When Y6Au2C (P21/c) is calculated with r2SCAN, the formation energy from the elements is -0.61 eV/atom.
When CaLaBiO (P4/nmm, #129) is calculated with r2SCAN+rVV10, the formation energy from the elements is -2.20 eV/atom.
When Sr12Au6In (Im-3, #204) is calculated with r2SCAN, the formation energy from the elements is -0.57 eV/atom.
When TlAmMo2O8 (P4/nnc, #126) is calculated with r2SCAN, the formation energy from the elements is -2.31 eV/atom.
When LiCoRhF6 (P42nm, #102) is calculated with r2SCAN+U, the formation energy from the elements is -2.33 eV/atom.
We ran r2SCAN on CrFePt2 (I-4m2, #119) and found that its formation energy from the elements is -0.33 eV/atom.
When K3AmO4 (P2/c, #13) is calculated with r2SCAN, the formation energy from the elements is -2.12 eV/atom.
We ran r2SCAN on Nd3CoAlS7 (P63) and found that its formation energy from the elements is -1.85 eV/atom.